formula  symmetry  system  functional  work function [eV]
PtGaAl4  I41/amd  (110) surface, 6.3 Å film  PBEsol  4.64